Simulation summary

Crystal  Space group  System  Method  Remark  Result
ReZr8  C2/m  -  r²SCAN  -  bulk modulus K 97 GPa
Sc2GeTe  R-3m  -  r²SCAN  -  cell volume per atom 23.4 A^3/atom
BaSr3Zn4Sn19  R3m  -  r²SCAN  -  formation energy from the elements -0.25 eV/atom
WTa4HfN6  P3  -  r²SCAN  -  bulk modulus K 319 GPa
K2Be2Si3O9  P21/c  -  r²SCAN  -  formation energy from the elements -2.90 eV/atom
SrCdSn2O6  R3  -  DD-r²SCANH with spin-orbit coupling  -  energy by which the lowest direct gap exceeds the band gap with the DD-r2SCANH functional 0.11 eV
SrMg2N2  P-3m1  -  r²SCAN  -  magnetic moment 0.00 Bohr magnetons per atom
In3KCl6  Pmc2_1  (210) slab  r²SCAN+rVV10  perhaps lowered by a distortion  surface formation energy 0.07 J/m²
Sc4Ga4Ti8TaNb3Sb4O48  Cm  -  r²SCAN  -  magnetic moment 0.00 Bohr magnetons per atom
PdCdO3  R-3  (0001) slab  r²SCAN+rVV10  -  surface formation energy 0.85 J/m²
BiMgLa2  Fm-3m  -  r²SCAN  the magnetic order is undecided  magnetic moment 0.00 Bohr magnetons per atom
LuAlO3  Pnma  -  r²SCAN with the gap of HSE06, with independent particles  -  max. principal optical refractive index extrapolated to zero photon energy 1.93; WDD single-effective-oscillator energy E_o 12.2 eV
zinc silicon arsenide  P-4m2  (001) slab  r²SCAN  -  surface formation energy 0.72 J/m²
Fe8MnWTa6Sb8  F-43m  (110) slab  r²SCAN  -  surface formation energy 1.94 J/m²
InAgRb2Sb2  Ibam  -  r²SCAN+rVV10  -  density 5.32 g/cm3; energy relative to competing phases 20 meV per atom; energy of cohesion 2.61 eV/atom; DOS at E_F 0.08 per eV per atom
HfTi2O  Cmmm  (001) surface  r²SCAN  -  work function Φ 3.65 eV